Calculated properties

Formula & Symmetry & Theory & Remark & E$_{f}$ [eV per atom] \\
\hline
Au$_{12}$In$_{3}$Sb & Fmm2, No. 42 & PET-OMat-S (machine-learned potential) & - & -0.10 \\
TaSnSe$_{2}$ & P$\bar{6}$m2, No. 187 & HSE & doubtful: it includes the strain energy of another functional's geometry & -0.70 \\
ordered Si$_{2}$Se$_{0.5}$S$_{0.5}$ & P$\bar{1}$, No. 2 & rev-vdW-DF2 & doubtful: it relaxed to a cell whose proportions differ from the given one's by over 8% & -0.22 \\
L12 Pt$_{3}$In & - & r²SCAN & - & -0.43 \\
Ta$_{5}$Cr & Cmmm, No. 65 & SevenNet-l3i5 (machine-learned potential) & - & 0.06 \\
Cs$_{2}$RbScF$_{6}$ & Fm$\bar{3}$m, No. 225 & WC & doubtful: it includes the strain energy of another functional's geometry & -3.30 \\
Sr2AuCu & P21/m & HSE & doubtful: it includes the strain energy of another functional's geometry & -0.40 \\
Cu$_{4}$InSn$_{2}$Bi & Pmm2, No. 25 & SG4 & - & -0.03 \\
Sr$_{6}$ZnBi$_{2}$ & P$\bar{6}$2m, No. 189 & MACE-MPA-0 (machine-learned potential) & - & -0.55 \\
ordered Ba$_{0.5}$Ca$_{1.5}$Ag$_{2}$SeTeF$_{2}$ & I4mm, No. 107 & GGA-PBEsol & - & -1.95 \\
Mg2CdS2Se & Cmc21 & LDA & doubtful: it includes the strain energy of another functional's geometry & -1.16 \\
Ca$_{3}$Ni$_{7}$Si$_{2}$ & R$\bar{3}$m, No. 166 & LAK & doubtful: it includes the strain energy of another functional's geometry & -0.27 \\
ordered CoZnSn$_{0.5}$Si$_{0.25}$Ge$_{0.25}$ & Imm2, No. 44 & GGA-PBEsol & - & -0.12 \\
ordered WHf$_{0.5}$Ti$_{0.5}$SiGe$_{3}$ & C2, No. 5 & LDA & doubtful: it includes the strain energy of another functional's geometry & -0.27 \\
SrPd$_{2}$Si$_{2}$ & I4/mmm, No. 139 & BLYP & doubtful: it includes the strain energy of another functional's geometry & -0.64 \\
SnGeSe2 & P21/m & r²SCAN & doubtful: it includes the strain energy of another functional's geometry & -0.32 \\
Fe$_{8}$Ga & I4/mmm, No. 139 & r²SCAN & - & -0.04 \\
YAsO & Imm2, No. 44 & r²SCAN & - & -2.56 \\
Y8C3N & R-3m & HSE & - & -0.62 \\
LaPdPb & P$\bar{6}$2m, No. 189 & HSE & doubtful: it includes the strain energy of another functional's geometry & -0.96 \\
HfTa$_{2}$Nb$_{2}$ & R$\bar{3}$m, No. 166 & BEEF-vdW & doubtful: it includes the strain energy of another functional's geometry & 0.04 \\
In2BPAs2 & Imm2 & r²SCAN & - & 0.00 \\
LaNi$_{2}$AsN & Cmcm, No. 63 & GGA-PBEsol & - & -0.85 \\
Y$_{6}$C$_{3}$BrCl$_{5}$ & Cm, No. 8 & LDA & doubtful: it includes the strain energy of another functional's geometry & -1.79 \\